Simulation summary

PBEsol predicts that Nb₂RuAl₃ (P6₃/mmc) has a formation energy of -0.46 eV/atom.